Computed values

YSc2InN4 in I4/mmm, +6.75% shear strain between [110] and [001] by PET-MAD-S 1.6+D3(BJ) (machine-learned potential) → lowest optical phonon at the zone centre (negative if imaginary) 154.2 cm⁻¹
HgCd7S6Se2 in Cm, #8 by Stillinger-Weber (force field) (remark: without LO-TO splitting) → top optical phonon 373 cm⁻¹